Computed values

Task: estimate the rev-vdW-DF2 result for Ge2In2Te5 (P-3m1) (remark: doubtful).
Answer: electronic density of states near the Fermi level (within about 0.2 eV) 0.206 states/eV per atom

Q: What does RPBE give for InFeO3 (R-3c)?
A: The electronic density of states near the Fermi level (within about 0.2 eV) is 0.598 states/eV per atom, the spin polarization near the Fermi level is -51.60 % and the largest atomic spin magnetic moment is 2.286 μ_B.

Task: estimate the DFT (PBEsol) result for PtNiGe2 (Pmn21) ([010], [001] shear strain component = +3.6%).
Answer: electronic density of states near the Fermi level (within about 0.2 eV) 0.301 states/eV per atom, E_strain 5.858 meV per atom and shear stress component 3.529 GPa

Q: What does DFT (PBE) give for AlAg (R-3m)?
A: The electronic density of states near the Fermi level (within about 0.2 eV) is 0.359 states/eV per atom, the shear modulus (VRH average) is 21.20 GPa, the E_VRH is 58.87 GPa, the relative energy E_rel (reference: P4/mmm structure) is -26.94 meV per atom, the Poisson's ratio (Hill) is 0.389 and the longitudinal sound velocity vl (polycrystalline) is 4.198 km/s.

Q: What does DFT (PBEsol) give for SrBi2 (Cmcm) (remark: doubtful)?
A: The electronic density of states near the Fermi level (within about 0.2 eV) is 0.394 states/eV per atom.

Q: What does r2SCAN+rVV10 give for Cr2PBr2I (Pmm2)?
A: The electronic density of states near the Fermi level (within about 0.2 eV) is 0.263 states/eV per atom, the spin polarization near the Fermi level is 100 % and the largest atomic spin magnetic moment is 3.418 μ_B.

Q: What does r2SCAN meta-GGA give for Ti3Ru2Al3 (Pmm2) (uniaxial strain ∥ [100]: -0.8%)?
A: The electronic density of states near the Fermi level (within about 0.2 eV) is 0.618 states/eV per atom, the spin polarization near the Fermi level is 1.91 % and the largest atomic spin magnetic moment is 0.784 μ_B.

Task: estimate the r2SCAN meta-GGA result for an isolated sheet of TiSSe (uniaxial strain εyy = -1.2%, y in-plane and ⊥ shortest lattice vector).
Answer: electronic density of states near the Fermi level (within about 0.2 eV) 0.162 states/eV per atom, E_strain 1.398 meV per atom and σ2D (uniaxial, tensile positive) -0.918 N/m